* CaCoNiP2 (I-4m2), +3.6% uniaxial strain along [001]: CHGNet 0.3.0 (machine-learned potential) strain energy per atom 2.779 meV atom⁻¹, stress along the uniaxial loading direction (positive for tension) 1.423 GPa
* Sb8Te9 (R-3m), under uniaxial strain of +2% in the [11-20] direction: revPBE+D3(BJ) strain energy per atom 1.859 meV atom⁻¹, stress along the uniaxial loading direction (positive for tension) 0.965 GPa
* Fe-Co-Ni compound Fe4Co3Ni (Pmm2), (010) plane strained biaxially by -2%: SevenNet-l3i5 (machine-learned potential) strain energy per atom 9.470 meV atom⁻¹, direction-averaged in-plane stress σip (positive for tension) -6.692 GPa
* ZnSnO3 (C2/m), +3.6% uniaxial strain along [010]: PBE+D3 (remark: doubtful: it includes the strain energy of another functional's geometry) strain energy per atom 6.091 meV atom⁻¹
* manganese iron tin germanide (MnFe5Sn2Ge2) (Cm), +3% [100] uniaxial strain, lateral dimensions fixed: MACE-MPA-0 (machine-learned potential) strain energy per atom 6.262 meV atom⁻¹, stress along the uniaxial loading direction (positive for tension) 4.221 GPa
* AgAl (P-6m2), +0.8% uniaxial strain along [0001]: SevenNet-0 (machine-learned potential) strain energy per atom 0.268 meV atom⁻¹, stress along the uniaxial loading direction (positive for tension) 0.627 GPa
* K2BaSnO4 (C2/m), +3.6% biaxial strain in the (100) plane: SevenNet-l3i5+D3(BJ) (machine-learned potential) strain energy per atom 19.83 meV atom⁻¹, direction-averaged in-plane stress σip (positive for tension) 4.831 GPa
* tungsten molybdenum oxide (W3MoO12) (Pmm2), under biaxial strain of +1.5% in the (100) plane, other dimensions fixed: MACE-MPA-0 (machine-learned potential) strain energy per atom 6.217 meV atom⁻¹, direction-averaged in-plane stress σip (positive for tension) 4.375 GPa
* Ni8GeSi7 (Pm), +4.5% uniaxial strain along [100], other dimensions held: DFT (PBE) (remark: doubtful) strain energy per atom 18.59 meV atom⁻¹
* Sc2O3 (R-3c), -3% uniaxial strain along [1-100]: DFT (r2SCAN) strain energy per atom 8.053 meV atom⁻¹, stress along the uniaxial loading direction (positive for tension) -7.337 GPa
* cobalt nickel silicide (Co3Ni2Si10) (Immm), (001) plane strained biaxially by +1%: MACE-MPA-0 (machine-learned potential) strain energy per atom 2.480 meV atom⁻¹, direction-averaged in-plane stress σip (positive for tension) 2.956 GPa
* cubic perovskite BaNbO3 (Pm-3m), +1.5% shear strain between [110] and [001]: MACE-MPA-0 (machine-learned potential) strain energy per atom 0.572 meV atom⁻¹, shear component of the stress tensor 0.858 GPa
* SnSi4C5 (I-4m2), (100) plane strained biaxially by -0.75%: DFT (PBE) strain energy per atom 2.025 meV atom⁻¹, direction-averaged in-plane stress σip (positive for tension) -3.688 GPa
* Mg2SnSiO6 (R3), +3.6% uniaxial strain along [0001]: rigid-ion Morse (force field) strain energy per atom 9.152 meV atom⁻¹, stress along the uniaxial loading direction (positive for tension) 7.790 GPa
* B2 CuZr, (111) plane strained biaxially by +2%: PET-OMat-S (machine-learned potential) strain energy per atom 7.387 meV atom⁻¹, direction-averaged in-plane stress σip (positive for tension) 3.400 GPa
* α-Sn (Fd-3m), (111) plane strained biaxially by -1%: MACE-MPA-0 (machine-learned potential) strain energy per atom 1.171 meV atom⁻¹, direction-averaged in-plane stress σip (positive for tension) -0.533 GPa
* indium gallium aluminum oxide (In2GaAlO6) (P-6m2), under uniaxial strain of +3% in the [11-20] direction: DFT-LDA strain energy per atom 5.744 meV atom⁻¹, stress along the uniaxial loading direction (positive for tension) 5.603 GPa
* barium strontium zirconium oxide (BaSrZr2O6) (P4/mmm), +1.8% [100]/[001] shear strain: rigid-ion Morse (force field) strain energy per atom 1.119 meV atom⁻¹, shear component of the stress tensor 1.367 GPa
* Tl3GeF7 (P4/mbm), under biaxial strain of +1.6% in the (001) plane, other dimensions fixed: DFT (PBEsol) strain energy per atom 1.029 meV atom⁻¹, direction-averaged in-plane stress σip (positive for tension) 0.986 GPa
* TiS3 (P21/m), +1.5% biaxial strain in the (001) plane: PET-MAD-S 1.6+D3(BJ) (machine-learned potential) strain energy per atom 3.617 meV atom⁻¹, direction-averaged in-plane stress σip (positive for tension) 2.051 GPa
* Sn2Ge5Si5 (P3m1), under uniaxial strain of +3% in the [11-20] direction: DFT (PBEsol) strain energy per atom 6.963 meV atom⁻¹, stress along the uniaxial loading direction (positive for tension) 3.146 GPa
* SiO2 (Cc), under uniaxial strain of +2% in the [010] direction: non-SCC DFTB (tight binding) strain energy per atom 0.648 meV atom⁻¹, stress along the uniaxial loading direction (positive for tension) 0.717 GPa
* gallium indium nitride (Ga4InN5) (R-3m), (0001) plane strained biaxially by -1%: GFN1-xTB (tight binding) strain energy per atom 1.589 meV atom⁻¹, direction-averaged in-plane stress σip (positive for tension) -2.266 GPa
* TiCoNi2Al2 (Amm2), -0.8% uniaxial strain along [010]: EAM (force field) (remark: doubtful: it relaxed to a cell whose proportions differ from the given one's by over 8%) strain energy per atom 0.169 meV atom⁻¹, stress along the uniaxial loading direction (positive for tension) -0.511 GPa
* CuAlCl4 (P2/m), +1.2% uniaxial strain along [100]: PET-OMat-S+D3(BJ) (machine-learned potential) strain energy per atom 0.240 meV atom⁻¹, stress along the uniaxial loading direction (positive for tension) 0.291 GPa
* AlCl3, sheet, +2% biaxial strain in its plane: PET-OMat-S (machine-learned potential) strain energy per atom 5.018 meV atom⁻¹, mean in-plane 2D stress (positive = tensile) 0.983 N/m
* gold gallium telluride (AuGaTe2) (P4/nmm), under biaxial strain of +3% in the (001) plane, other dimensions fixed: DFT (PBE) (remark: doubtful) strain energy per atom 18.99 meV atom⁻¹
* ZrSnSSe3 (P3m1), +1% biaxial strain in the (0001) plane: PBE+D3(BJ) strain energy per atom 1.979 meV atom⁻¹, direction-averaged in-plane stress σip (positive for tension) 1.306 GPa
* LiNbO3-type TiFeO3, (0001) plane strained biaxially by +0.75%: PET-OMat-S (machine-learned potential) strain energy per atom 1.048 meV atom⁻¹, direction-averaged in-plane stress σip (positive for tension) 2.134 GPa
* zinc blende BeSe, +2% [110] uniaxial strain, lateral dimensions fixed: PET-OMAD-S (machine-learned potential) strain energy per atom 3.018 meV atom⁻¹, stress along the uniaxial loading direction (positive for tension) 2.846 GPa
* In4As3P (P-43m), (001) plane strained biaxially by +0.8%: PET-OMat-S (machine-learned potential) strain energy per atom 0.841 meV atom⁻¹, direction-averaged in-plane stress σip (positive for tension) 0.575 GPa
* Ni2GeSi (P21/m), (001) plane strained biaxially by -2%: SevenNet-0 (machine-learned potential) strain energy per atom 4.566 meV atom⁻¹, direction-averaged in-plane stress σip (positive for tension) -2.844 GPa